- Co(CH₂CHCH₂)(CO)₃ + TiCl₄ → CoCl(CO)₃ + Ti(CH₂CHCH₂)Cl₃ TS (ligand exchange, gas phase), 2-step triplet route, step 1: ωB97X-D3(BJ) length of the Co–C bond that is cleaved in the reaction 2.03 Å, Mayer bond order (MBO) of the Co–C bond cleaved during the reaction 0.94, length of the Ti–Cl bond that is cleaved in the reaction 2.17 Å, Mayer bond order (MBO) of the Ti–Cl bond cleaved during the reaction 1.13, cobalt–chlorine distance for the bond that the reaction forms 3.72 Å, Mayer bond order of the Co–Cl bond formed in the reaction 0.02